Relaxed structures from a DFT study of one Ca atom on free-standing monolayer 1H-WSe2 with one Se vacancy in the upper face

They can include metastable forms and reference structures, such as a clean host or a free molecule. Learned potentials proposed many of the starting structures, and made any amorphous part.

A slab (CaSe53W27), relaxed in r2SCAN+rVV10:
81
Lattice="14.8463 8.5715 0 -14.8463 8.5715 0 0 0 17" pbc="T T F"
Se -0.001 0 6.398
Se -1.658 2.881 6.511
Se 1.656 2.88 6.513
Se -11.525 8.567 6.513
Se 11.521 8.566 6.511
Se -1.667 14.267 6.511
Se 1.666 14.268 6.511
Se -4.952 2.859 6.586
Se 4.95 2.858 6.587
Se -9.883 5.706 6.575
Se -6.593 5.715 6.6
Se -3.303 5.714 6.594
Se -0.001 5.732 6.575
Se 3.302 5.713 6.595
Se 6.591 5.714 6.6
Se 9.882 5.706 6.575
Se -8.248 8.575 6.595
Se -4.95 8.572 6.608
Se -1.653 8.577 6.599
Se 1.652 8.577 6.599
Se 4.948 8.571 6.608
Se 8.246 8.575 6.594
Se -6.602 11.423 6.6
Se -3.298 11.426 6.594
Se -0.001 11.425 6.586
Se 3.297 11.426 6.594
Se 6.601 11.424 6.599
W -1.603 0.924 8.1
W 1.598 0.924 8.102
W -0.001 15.294 8.1
W -3.287 3.79 8.239
W 0 3.79 8.195
W 3.285 3.789 8.24
W -11.565 6.676 8.195
W 11.563 6.676 8.195
W -9.923 9.523 8.24
W 9.92 9.523 8.239
W -1.64 12.402 8.239
W 1.638 12.402 8.239
W -6.596 3.808 8.262
W 6.594 3.808 8.263
W -8.253 6.668 8.256
W -4.945 6.662 8.269
W -1.649 6.663 8.255
W 1.648 6.663 8.255
W 4.944 6.662 8.27
W 8.251 6.668 8.256
W -6.605 9.523 8.27
W -3.298 9.529 8.269
W -0.001 9.528 8.262
W 3.296 9.529 8.269
W 6.603 9.523 8.269
W -4.947 12.384 8.255
W 4.945 12.384 8.255
Se -4.931 2.847 9.913
Se -1.593 2.767 9.86
Se 1.59 2.767 9.862
Se 4.93 2.847 9.914
Se -9.929 5.732 9.897
Se -6.604 5.714 9.928
Se -3.286 5.688 9.92
Se -0.001 5.678 9.897
Se 3.284 5.688 9.92
Se 6.603 5.714 9.929
Se 9.928 5.732 9.897
Se -11.657 8.566 9.862
Se -8.278 8.573 9.92
Se -4.95 8.572 9.934
Se -1.647 8.568 9.928
Se 1.646 8.568 9.928
Se 4.948 8.572 9.934
Se 8.276 8.573 9.92
Se 11.653 8.567 9.861
Se -6.597 11.434 9.928
Se -0.001 11.449 9.913
Se 6.596 11.434 9.928
Se -3.284 11.453 9.92
Se 3.283 11.454 9.919
Se -1.601 14.38 9.86
Se 1.599 14.38 9.861
Ca 14.832 8.562 10.602

A slab (CaSe53W27), relaxed in r2SCAN+rVV10:
81
Lattice="14.8463 8.5715 0 -14.8463 8.5715 0 0 0 17" pbc="T T F"
Se -0.029 0.036 6.371
Se -1.674 2.939 6.485
Se -11.517 8.591 6.508
Se 11.487 8.587 6.489
Se 1.671 14.279 6.504
Se 1.639 2.832 6.562
Se -4.965 2.889 6.562
Se 4.941 2.877 6.603
Se -9.859 5.715 6.556
Se -6.584 5.745 6.586
Se 0.004 5.749 6.577
Se 3.291 5.709 6.609
Se 6.587 5.726 6.61
Se 9.891 5.729 6.579
Se -3.302 5.756 6.586
Se -8.237 8.605 6.593
Se -4.938 8.614 6.611
Se -1.647 8.61 6.609
Se 1.649 8.591 6.61
Se 4.939 8.574 6.611
Se 8.232 8.588 6.587
Se 3.297 11.435 6.592
Se 6.599 11.434 6.586
Se -6.597 11.455 6.612
Se -3.28 11.473 6.609
Se -0.001 11.459 6.602
Se -1.615 14.34 6.562
W -1.655 0.985 8.052
W -13.25 9.349 8.128
W 0.149 15.395 8.124
W -6.6 3.833 8.245
W -3.305 3.823 8.22
W -0.038 3.808 8.194
W -11.536 6.681 8.184
W -8.241 6.689 8.245
W 11.552 6.734 8.196
W -9.92 9.53 8.246
W 9.904 9.558 8.221
W 1.654 12.429 8.245
W 4.953 12.398 8.244
W 3.275 3.788 8.256
W 6.592 3.823 8.276
W -4.943 6.697 8.263
W -1.645 6.688 8.256
W 1.645 6.674 8.267
W 4.936 6.669 8.279
W 8.253 6.686 8.258
W 3.297 9.543 8.273
W 6.596 9.538 8.264
W -6.598 9.551 8.274
W -3.289 9.568 8.279
W 0.005 9.556 8.274
W -4.938 12.416 8.268
W -1.623 12.445 8.256
Se 1.559 2.712 9.843
Se -1.631 2.798 9.848
Se 11.631 8.623 9.847
Se -1.547 14.466 9.844
Se -4.944 2.879 9.898
Se 4.924 2.854 9.926
Se -9.904 5.741 9.888
Se -6.599 5.736 9.917
Se -3.291 5.715 9.911
Se -0.006 5.689 9.903
Se 3.275 5.691 9.934
Se 6.604 5.732 9.936
Se 9.937 5.767 9.905
Se -11.625 8.535 9.881
Se -8.267 8.587 9.92
Se -4.942 8.601 9.936
Se -1.643 8.592 9.934
Se 1.648 8.585 9.937
Se 4.947 8.585 9.936
Se 8.272 8.599 9.912
Se -6.592 11.458 9.938
Se -3.271 11.494 9.934
Se 0.011 11.484 9.925
Se 3.297 11.47 9.919
Se 6.599 11.452 9.917
Se 1.663 14.4 9.882
Ca -0.252 0.149 10.629

A slab (CaSe53W27), relaxed in r2SCAN+rVV10:
81
Lattice="14.8463 8.5715 0 -14.8463 8.5715 0 0 0 17" pbc="T T F"
Ca -1.744 1.006 5.843
Se 0.127 17.068 7.488
Se 1.707 2.922 7.672
Se -1.681 14.197 7.666
Se 1.621 14.26 7.75
Se -4.957 2.861 7.793
Se -1.633 2.905 7.755
Se 4.968 2.867 7.792
Se -9.911 5.721 7.794
Se -6.61 5.717 7.828
Se -3.311 5.723 7.806
Se 3.319 5.745 7.801
Se 6.593 5.72 7.815
Se 0.012 5.772 7.763
Se 11.519 8.533 7.757
Se -11.545 8.608 7.755
Se -8.254 8.568 7.81
Se -4.964 8.56 7.829
Se -1.659 8.572 7.813
Se 1.66 8.591 7.814
Se 4.952 8.587 7.829
Se 8.236 8.575 7.806
Se -6.613 11.408 7.816
Se -3.319 11.394 7.8
Se 0 11.403 7.788
Se 3.3 11.432 7.807
Se 6.591 11.435 7.828
Se -4.992 14.246 7.762
W -1.379 0.823 9.328
W 1.5 1.054 9.285
W -0.16 15.305 9.274
W -3.293 3.791 9.442
W 0.075 3.833 9.38
W 3.295 3.812 9.434
W -9.915 9.541 9.447
W 9.917 9.527 9.44
W -1.653 12.381 9.431
W 1.626 12.383 9.443
W -3.277 15.153 9.379
W 3.249 15.264 9.409
W -6.591 3.804 9.481
W 6.594 3.812 9.477
W -8.276 6.671 9.48
W -4.95 6.656 9.491
W -1.646 6.656 9.463
W 1.653 6.678 9.462
W 4.952 6.677 9.485
W 8.26 6.667 9.464
W -6.617 9.511 9.491
W -3.309 9.514 9.485
W -0.005 9.523 9.474
W 3.301 9.544 9.49
W 6.608 9.527 9.49
W -4.958 12.372 9.462
W 4.931 12.4 9.478
Se -1.526 2.724 11.008
Se 11.737 8.535 10.996
Se -11.727 8.629 11.012
Se 1.506 14.407 11.008
Se 1.602 2.804 11.08
Se 4.923 2.855 11.124
Se -6.615 5.709 11.147
Se -3.277 5.671 11.133
Se 0.011 5.682 11.107
Se 3.289 5.699 11.128
Se 6.61 5.72 11.142
Se -8.3 8.573 11.146
Se -1.649 8.558 11.141
Se 1.647 8.574 11.142
Se 8.299 8.573 11.133
Se -6.602 11.429 11.144
Se -3.291 11.444 11.127
Se -0.012 11.449 11.121
Se 6.594 11.443 11.146
Se 9.941 11.402 11.126
Se 3.27 11.471 11.144
Se -4.912 14.292 11.106
Se -1.622 14.35 11.078
Se 4.875 14.326 11.12
Se -4.958 8.562 11.157
Se 4.952 8.583 11.156

A slab (CaSe53W27), relaxed in r2SCAN+rVV10:
81
Lattice="14.8463 8.5715 0 -14.8463 8.5715 0 0 0 17" pbc="T T F"
Ca 13.04 7.553 5.865
Se -14.755 8.573 7.471
Se -1.654 14.122 7.647
Se -1.656 2.89 7.693
Se 1.679 2.9 7.705
Se 9.863 5.696 7.724
Se -11.569 8.614 7.748
Se 0.013 11.364 7.747
Se 1.665 14.235 7.667
Se -4.965 2.879 7.786
Se 4.951 2.858 7.784
Se -9.894 5.716 7.763
Se -6.609 5.714 7.808
Se -3.312 5.712 7.795
Se 3.311 5.723 7.787
Se 6.587 5.713 7.793
Se 0.003 5.756 7.753
Se -8.261 8.567 7.791
Se -4.97 8.55 7.806
Se -1.662 8.557 7.787
Se 1.664 8.566 7.788
Se 4.953 8.573 7.805
Se 8.237 8.581 7.776
Se 11.555 8.661 7.77
Se -6.618 11.408 7.789
Se -3.329 11.37 7.762
Se 3.312 11.413 7.772
Se 6.598 11.431 7.803
W -0.05 15.272 9.192
W -1.361 1.022 9.312
W 1.456 1.009 9.316
W -3.253 15.182 9.322
W -3.278 3.784 9.433
W 0.001 3.826 9.375
W 3.289 3.805 9.434
W -1.649 6.658 9.448
W 1.653 6.665 9.447
W 8.262 6.674 9.431
W -9.921 9.528 9.435
W -0.001 9.505 9.444
W 9.891 9.543 9.429
W -1.647 12.334 9.392
W -4.949 12.38 9.421
W 1.632 12.379 9.394
W 4.934 12.392 9.446
W 3.246 15.24 9.368
W -6.598 3.811 9.469
W 6.592 3.807 9.456
W -8.271 6.67 9.459
W -4.956 6.654 9.473
W 4.947 6.667 9.465
W -6.618 9.512 9.467
W -3.311 9.508 9.457
W 3.299 9.531 9.46
W 6.608 9.521 9.465
Se 11.752 8.571 10.939
Se -11.729 8.595 11.003
Se -1.58 14.349 10.982
Se 1.523 14.39 10.978
Se -1.553 2.782 11.074
Se 1.576 2.802 11.066
Se 4.924 2.845 11.113
Se -6.62 5.713 11.135
Se -3.284 5.679 11.116
Se 0.003 5.688 11.093
Se 3.289 5.695 11.119
Se 6.618 5.718 11.115
Se -8.297 8.571 11.128
Se -4.96 8.565 11.134
Se -1.651 8.56 11.119
Se 1.648 8.567 11.12
Se 4.951 8.577 11.13
Se 8.291 8.567 11.117
Se -6.59 11.438 11.112
Se -3.29 11.444 11.094
Se -0.002 11.437 11.083
Se 6.584 11.437 11.125
Se 9.927 11.409 11.116
Se 3.266 11.465 11.104
Se -4.881 14.313 11.052
Se 4.873 14.318 11.087

A slab (CaSe53W27), relaxed in r2SCAN+rVV10:
81
Lattice="14.8463 8.5715 0 -14.8463 8.5715 0 0 0 17" pbc="T T F"
Ca 0.022 2.071 5.866
Se -0.045 17.058 7.468
Se -1.791 2.939 7.645
Se 0 5.75 7.721
Se -11.517 8.556 7.693
Se 11.496 8.58 7.667
Se 9.835 11.446 7.746
Se 1.671 14.234 7.704
Se -1.604 14.278 7.746
Se 1.722 2.801 7.771
Se -6.606 5.728 7.785
Se 3.312 5.715 7.775
Se 6.599 5.709 7.803
Se -3.337 5.766 7.76
Se -8.245 8.58 7.794
Se -4.959 8.597 7.805
Se -1.659 8.595 7.788
Se 1.653 8.578 7.792
Se 4.947 8.562 7.804
Se 8.227 8.564 7.771
Se -9.872 11.427 7.786
Se -6.596 11.434 7.807
Se -3.3 11.438 7.789
Se -0.002 11.422 7.782
Se 3.3 11.41 7.785
Se 6.586 11.414 7.787
Se -4.95 14.278 7.763
Se 4.982 14.258 7.751
W -1.594 0.978 9.191
W -0.074 3.794 9.32
W -13.284 9.233 9.311
W 0.144 15.371 9.314
W -3.343 3.827 9.391
W 3.317 3.801 9.429
W 1.647 6.647 9.43
W -8.257 6.666 9.447
W -1.652 6.664 9.419
W 8.264 6.67 9.446
W 11.575 6.706 9.367
W -9.932 9.514 9.432
W 9.903 9.536 9.393
W -1.637 12.394 9.433
W 1.649 12.387 9.433
W 4.945 12.374 9.446
W 8.231 12.386 9.443
W 3.311 15.225 9.373
W -4.959 6.681 9.456
W 4.939 6.655 9.465
W -6.607 9.532 9.473
W -3.301 9.542 9.466
W -0.001 9.527 9.454
W 3.299 9.52 9.464
W 6.603 9.515 9.46
W -8.249 12.376 9.469
W -4.937 12.396 9.458
Se 1.544 2.675 10.938
Se -1.631 2.762 10.982
Se 11.701 8.625 10.976
Se -1.539 14.425 11.002
Se 4.915 2.836 11.116
Se -0.012 5.638 11.051
Se -6.609 5.717 11.118
Se -3.291 5.695 11.093
Se 3.271 5.675 11.117
Se 6.611 5.719 11.124
Se 9.962 5.76 11.087
Se -11.662 8.52 11.073
Se 1.641 8.549 11.113
Se -8.288 8.571 11.115
Se -4.951 8.58 11.133
Se -1.648 8.556 11.111
Se 4.951 8.563 11.13
Se 8.295 8.578 11.104
Se -6.591 11.444 11.134
Se 3.286 11.442 11.118
Se 6.594 11.427 11.119
Se 9.905 11.422 11.082
Se -3.277 11.467 11.127
Se 0.001 11.451 11.111
Se 4.923 14.291 11.092
Se 1.637 14.372 11.064
